Calculated properties

Crystal & Symmetry & Case & Functional & Remark & Result \\
\hline
InN (space group P6_3mc) doped with 4.5×10²⁰ cm⁻³ of Te replacing 1.39% of the N atoms & - & neutral dopants in a periodic supercell, undoped r2SCAN lattice parameters, without SOC & r²SCAN & not checked against measurements & zone-folding-corrected Fermi velocity ratio vF(doped)/vF(undoped band) 1; band-unfolding weight on the Fermi surface 97 %; Te character of the band at the Fermi surface 0.8 %; projected weight of the undoped band on the atom to be replaced, at the Fermi surface 0.8 % \\
SiO2 (amorphous, surface OH: 4.1 nm⁻²) & - & band of the symmetric C-H stretch of CH2 bonded to C and N (one mode per cell) at the reacting site after the step (O)2Hf(NEtMe)2* + H2O → (O)2Hf(NEtMe)(OH)* + HNEtMe (earlier: Hf(NEtMe)4 binds at O-H and loses NEtMe as HNEtMe, then the grafted group loses NEtMe as HNEtMe to another O-H), simulation cell of 1.5 nm² & r2SCAN+rVV10 & one small patch, and a learned potential made the glass; the product may have lower forms & mean bond length ⟨r⟩ of the stretching bonds 1.099 Å; Cartesian interatomic force constant along the bond 28.1 eV/Å² \\
monoclinic hafnium oxide & P21/c & lutetium-lutetium pair (Lu_{Hf}–Lu_{Hf}), overall spin moment 0 μB when the defect charge is 0, 1 μB when it is -1, metastable arrangement when it is -1 & HISS & one charge is never the lowest (negative U); one vibration describes it poorly; such values missed their lab check & ħΩ (charge 0, 0/-1 configuration coordinate) 62 meV; Huang-Rhys parameter for charge state -1, from the relaxed geometry of charge state 0 110; ħΩ (charge -1, 0/-1 configuration coordinate) 39 meV \\
HfZrO4 & Pc & Sr on Hf's site next to a vacancy of O, polar orthorhombic phase, Hf and Zr in alternate (001) planes, charge -2, on the O site with 2 Hf at 2.04 to 2.13 Å and 1 Zr at 2.17 Å, atom: Sr with 7 O at 2.34 to 2.96 Å, part of the defect & r2SCAN ΔSCF & such values missed their lab check, which had only other elements & Sr 3d XPS chemical shift vs. Sr on the Hf site (q = -2) 0.16 eV; initial-state contribution to the Sr 3d core-level shift relative to substitutional Sr on the Hf site in charge state -2 0.43 eV; Sr 3d XPS shift due to final-state effects (referenced to strontium substituting for hafnium in the -2 charge state) -0.27 eV \\
amorphous InGaZnO4 with an amorphous Al2O3 overlayer & - & O atom (bonded to 1 H at 0.96 Å, 1 In at 2.14 Å and 1 Zn at 2.26 Å; bonded to the added H; 4.7 Å into the amorphous InGaZnO4 from the interface) at C on O's site with added H (charge +5; 2.7 Å into the amorphous InGaZnO4 from the interface) in a stack & PBEsol ΔSCF on HSE06 geometries & atoms' shifts narrowly missed their lab check; one small model of the interface; includes a wider rearrangement of the stack; atoms move off their sites & ΔBE (O 1s, same atom, with defect minus without) 1.99 eV; ΔEB^initial(O 1s) vs. the same atom without the defect 1.41 eV; screening part of the defect-induced O 1s core-level shift (same atom, with vs. without the defect) 0.58 eV \\
amorphous oxide of In and Ga in the atomic ratio 2:1 & - & Ga atom (bonded to 4 O; to 5 O without the defect; 2.51 Å from the defect) at an O vacancy with one H 2.6 Å away (charge -1; as H on metal; the missing O was bonded to 3 In and 1 Ga; the metals nearest to the vacant site are In at 1.7 Å, Ga at 2.2 Å, In at 2.2 Å, Ga at 2.5 Å and Ga at 3.5 Å) & r²SCAN & such values missed their lab check; a learned potential made the glass; metals trap two of the electrons, and in HSE06 such forms are almost never as stable as charge +1 & ⁷¹Ga quadrupole coupling C_Q (eQV_zz/h) -25.0 MHz; ηQ 0.82 \\
zircon-type hafnium silicate & - & vacancy-silicon pair (V_{O}–Si_{Hf}), most favourable atomic arrangement for each defect charge & HSE06 & the supercell may bias an open shell's anisotropy; it may have changed its form; not checked against measurements & CTL (0/-1) referenced to the valence band edge, -2% in-plane biaxial strain on (001) 5.217 eV; CTL (0/-1) referenced to the valence band edge, +2% in-plane biaxial strain on (001) 4.150 eV \\
polar o-phase (Pca21) ZrO2 containing uncompensated O vacancies at a site concentration of 3.12% & - & biaxially strained (-2%) (001) film, Zr32O62 cell, single-domain polarization reversal passing through the tetragonal phase & r²SCAN & not checked against measurements & ferroelectric switching energy barrier 42.6 meV per formula unit; energy offset of the reversed-polarization state from the starting state, without dopant migration 0.1 meV per formula unit; ferroelectric polarization Ps along c, half of the total reversal 2P_s 60.1 μC/cm² \\